## monoclinic HfO$_{2}$ [P2$_{1}$/c], V$_{\mathrm{O}}$–V$_{\mathrm{O}}$ center, on the O site with 4 Hf neighbours at a mean 2.20 Å and the O site with 4 Hf neighbours at a mean 2.20 Å, net spin 0 μB at charge 0 and 1 μB at charge -1, in a metastable form at charge 0
DFT (r2SCAN) results
remark: such energies were too low in their lab check
E$_{opt}$ (vertical), electron photoionization to the conduction band from charge -1: 1.24 eV